We ran r²SCAN with HSE06 band edges on Ag vacancy in AgNO3 [R3c] (remark: further charges may be stable) and found that its unpaired electrons (charge 0) is 1 and its unpaired electrons (charge -1) is 0.00.